compound; space group; method; interband ε2 (0.5 eV); interband ε2 (0.75 eV); interband ε2 (1 eV); interband ε2 (1.25 eV); interband ε2 (1.5 eV); interband ε2 (2 eV)
MgRu2Ge; Cmcm; r²SCAN; 45; 46; 25; 22; 25; 19